According to revPBE, Ag2 Al8 Pt1 Ru1 [C2] has an average volume per atom of 17 Å³/atom.